DFT results

| Formula | Theory | Remark | Magnetic moment [μB per atom] |
|---|---|---|---|
| fresnoite-type Rb₂V₃O₈ | r2SCAN+U | the magnetic order is undecided | 0.1 |
| γ-FeSi₂ | r²SCAN | - | 0.0 |